First-principles data

crystal & symmetry & system & functional & result \\
\hline
LiI3 & P-62m, #189 & - & r²SCAN+D4 & magnetic moment 0.00 μB/atom \\
CuBaGe & P63/mmc, #194 & - & r²SCAN+rVV10, for the best-conducting or the mean polarisation & lowest plasmon energy for the most conductive or the average polarisation 2.79 eV \\
SnSrSeS & Pmm2, #25 & gap: own, wavelength: 589, thickness: 500 & r2SCAN & calculated Kane energy at the minimum direct band gap 1.69 eV \\
NbScTe2 & P63/mmc, #194 & treated as non-magnetic & r²SCAN+rVV10 & mass per unit volume 7.19 g cm⁻³; crystal binding energy relative to isolated atoms 4.71 eV/atom; electronic density of states at the Fermi level N(E_F) 0.663 per eV per atom \\
Zn2GeSiSb4 & I-4, #82 & - & r²SCAN+rVV10 & mean atomic volume 27.6 A^3/atom \\
MoPoTe & Pnma, #62 & - & r2SCAN & formation energy from the elements -0.15 eV/atom \\
AlNb12Ge2Te & Fm-3, #202 & - & linear response in r²SCAN & r2SCAN electron-phonon coupling strength 1.64 \\
IrLaAsO & P4/nmm, #129 & - & PBEsol with the coupling to phonons & γ 4.19 mJ/(mol K²) \\
ZnCd2Te3 & Cc, #9 & - & r²SCAN+rVV10 with independent particles and r²SCAN+rVV10's gap & high-frequency dielectric constant ε_∞ in the independent-particle approximation 7.92; spread in the absorption edge across light polarizations 0.01 eV \\
CdLi5O3 & C2/m, #12 & - & r2SCAN & mass per unit volume 3.65 g cm⁻³; energy above the lowest-energy combination of other phases 48 meV/atom; crystal binding energy relative to isolated atoms 3.69 eV/atom \\
InTiHfC & P63mc, #186 & - & r²SCAN+rVV10, from the optical spectrum & free-carrier plasma frequency ω_p 3.83 eV \\
KZnSiP2 & C2/m & gap: own, wavelength: 589, thickness: 500 & r2SCAN & calculated absorption onset offset E_onset − E_g 1.01 eV; calculated Kane energy at the minimum direct band gap 0.02 eV; spread in the absorption edge across light polarizations 0.11 eV; linear absorption coefficient at a wavelength of 589 nm 4.64 per μm; maximum theoretical power conversion efficiency (PCE) of a solar absorber layer 500 nm thick 9.7 % \\